First-principles data

| Formula | Case | Method | Remark | Result |
|---|---|---|---|---|
| diamond-cubic Ge | sulfur-bismuth pair (SGe–BiGe), net spin 0 μB at charge +1 and 1 μB at charge 0 | HISS | it has rearranged away from the named sites; one charge is never the lowest (negative U); from an extrapolated curve; such barriers missed their lab check, and real ones can be far lower | classical thermal barrier for electron capture from the 1D configuration-coordinate model, starting charge state +1 0.00 eV; ΔE_b for hole capture, q = 0 (classical, from potential energy curves along the configuration coordinate) 0.15 eV |
| zinc-blende ZnTe | vacancy-phosphorus pair (VZn–PTe), in its lowest form at each charge | DD-r2SCAN | the pair may not be bound; not checked against measurements | (−/2−) level relative to the valence band maximum 0.57 eV; dε(-1/-2)/dP, referenced to the VBM -82 meV/GPa; pressure derivative of the (-1/-2) level depth below the conduction-band minimum 188 meV/GPa |
| bare (10-10) β-Si3N4 | Hf atom (bonded to 4 Cl, and to 2 N of the surface) of intact adsorbed HfCl4, coverage 0.76 per nm² | HSE06 ΔSCF on r2SCAN+rVV10 geometries | not checked against measurements; partly dissociated, with a bond stretched by over 18%; at best metastable, as a reacted form is lower; less sure, as electrons probably drifted into a level that the hole pulls down; less sure for a transition metal in a compound | Hf 4f7/2 XPS peak shift in binding energy, referenced to Hf with 4 bonded Cl neighbours in HfCl4 vapour -0.10 eV |
| reaction 4 Al(CH3CH(CH2)CH3)3(g) + Cu(acac)2(g) → CuAl2(s) + 2 Al(CH3CH(CH2)CH3)2(acac)(g) + 4 CH3CH(CH3)CH3(g) + 4 CH3C(CH2)CH3(g) | acac: acetylacetonate | ωB97M(2) with measured sublimation enthalpies and rev-vdW-DF2's formation energy of the solid | the same calculation in ωB97M-V missed its lab check | 298 K reaction enthalpy -5.44 eV |
| supported Pd_6 cluster on 1L HfS2 (1T polytype) | lowest flat-lying form | r2SCAN+rVV10 | - | shortest Pd-Pd distance in the cluster 2.69 angstrom; shortest distance to a surface S atom 2.31 angstrom; cluster charge by Bader (QTAIM) partitioning 0.03 e; Hirshfeld net spin population N↑ − N↓ of the cluster 0.0 μB; E_adh, frozen free-cluster reference (positive = bound) 13.51 eV |
| monoclinic Ga2O3 | gallium-site cadmium (CdGa), on the Ga site with 6 O neighbours at a mean 2.00 Å, net spin 2 μB at charge +1 and 1 μB at charge 0 | DD-r2SCAN | such values missed their lab check | E_em for electron capture at q = +1 (vertical, if radiative) 2.96 eV; vertical photoionisation energy for electron release from charge state 0 5.17 eV |
| amorphous ternary oxide containing indium and gallium in a mole ratio of 1 to 2 | In atom (neighbours O at 2.08, 2.19, 2.19, 2.21, 2.27 and 2.47 Å; nearest metal Ga at 3.12 Å; 3.1 Å from the defect) at interstitial H (charge +1; as a hydroxyl; nearest metals Ga at 2.4 Å, In at 2.6 Å, In at 2.7 Å, In at 2.9 Å and Ga at 3.1 Å) | LAK on r2SCAN geometries | such values missed their lab check, which had only other elements; a learned potential made the glass; the sign means little, as η is near 1 | QCC C_Q for In-115 -217 MHz; η (EFG) 1 |
| Q³ α-cristobalite SiO2(101) surface (4.9 SiOH nm⁻²) | band of the umbrella of CH3 bonded to In (2 modes per cell) at the reacting site after the step O-SiMe3* + InMe3 → O-InMe2* + SiMe4 (earlier: SiMe3(NMe2) binds at O-H and loses NMe2 as HNMe2), 1.6 nm² cell | DFT (PBEsol) | not checked against measurements; another conformer than in r2SCAN+rVV10; the product may have lower forms; rough, from few k-points | per-cell infrared absorption intensity summed over x and y in the surface plane 1.5 km/mol |
| amorphous ternary oxide containing indium and zinc in a mole ratio of 1 to 2 | O atom (bonded to 1 In and 3 Zn at 1.90 to 2.15 Å), defect-free, quenched sample 7 | HSE06 on r2SCAN geometries | such values missed their lab check; a learned potential made the glass | ¹⁷O NMR quadrupolar coupling parameter C_Q -1.69 MHz |
| amorphous ternary oxide containing gallium and zinc in a mole ratio of 2 to 1 | O atom (neighbours Ga at 1.91 Å (which has 4 O), Ga at 1.97 Å (4 O), Ga at 2.09 Å (5 O), Zn at 2.25 Å (4 O); 2.0 Å from the defect) at an O vacancy (charge +2; the missing O was bonded to 2 Ga and 1 Zn; nearest metals Zn at 1.9 Å, Ga at 1.9 Å, Ga at 3.0 Å, Zn at 3.3 Å and Ga at 3.5 Å) | LAK ΔSCF on r2SCAN geometries | not checked against measurements; a learned potential made the glass; without the cell's charged background, about 0.2 eV higher per unit of positive charge | O 1s core-level shift (CLS) from the mean O binding energy in the pristine film 0.97 eV |
| ligand redistribution RhF6(g) + GeH4(g) → RhHF5(g) + GeH3F(g) | - | CCSD(T)//ωB97X-D3(BJ) | not checked against measurements; a large T1 diagnostic; a species has a lower, rearranged form | ΔH_r(T = 298 K) -95.9 kJ/mol |
| isolated tantalum adatom on the (110) surface of molybdenum subjected to 1.5% tensile biaxial strain | - | r2SCAN+rVV10 | this method missed its lab check on metal adatoms | E_ad, free-atom reference (negative for exothermic adsorption) -7.110 eV |
| pentane-2,4-dionate on the Pt(111) surface | 1.69 nm² cell, acac: acetylacetonate | RPBE//rev-vdW-DF2 | not checked against measurements | adlayer energy of formation normalized per adsorbate, 4.1 adsorbates per nm², reference gases CH4, H2O and H2 7.79 eV; adlayer energy of formation normalized per adsorbate, 5.3 adsorbates per nm², reference gases CH4, H2O and H2 8.16 eV |
| amorphous In-Ga oxide (In:Ga = 2:1) | In atom (bonded to 6 O; 3.39 Å from the defect) at an O vacancy (charge +2; the missing O was bonded to 3 In; nearest metals In at 2.2 Å, In at 2.3 Å, In at 2.5 Å, In at 3.4 Å and In at 3.4 Å) | HSE06 on r2SCAN geometries | such values missed their lab check, which had only other elements; a learned potential made the glass | QCC C_Q for In-115 208 MHz |
| abstraction reaction NbI5 + SiCl3 → NbI4 + SiCl3I in the gas phase | - | collision theory for hard spheres 5 Å across | not checked against measurements; no saddle was found, and the real rate may be far lower | upper limit to log₁₀ k at 100 °C (high-pressure limit, k in cm³ molecule⁻¹ s⁻¹) -9.7; upper limit to log₁₀ k at 200 °C (high-pressure limit, k in cm³ molecule⁻¹ s⁻¹) -9.6; upper limit to log₁₀ k at 300 °C (high-pressure limit, k in cm³ molecule⁻¹ s⁻¹) -9.6; upper limit to log₁₀ k at 400 °C (high-pressure limit, k in cm³ molecule⁻¹ s⁻¹) -9.6 |
| c-Si | native silicon interstitial (Si_i), net spin 1 μB at charge +1 and 0 μB at charge 0, in a metastable form at charge +1 | r2SCAN meta-GGA | one charge is never the lowest (negative U); the carrier changes its orbital on the way; one vibration describes it poorly; such barriers missed their lab check, and real ones can be far lower | ΔE_b for hole capture, q = 0 (classical, from potential energy curves along the configuration coordinate) 0.05 eV |